Simulation summary

Task: estimate the r²SCAN on HSE06 geometries result for Be_Ga-O_As in cubic GaAs (q = -1, S = 1/2, approximate Cs symmetry) (remark: this charge is never the stable one).
Answer: spin population summed over all As atoms 0.32 electrons, spin population summed over all Be atoms 0.01 electrons, spin population summed over all Ga atoms 0.59 electrons and spin population summed over all O atoms 0.08 electrons